| compound | symmetry | theory | D(E) averaged from about 0.2 eV below to about 0.2 eV above E_F [states/eV per atom] |
|---|---|---|---|
| Li2Pd3Zn | P4/mmm | r2SCAN | 0.185 |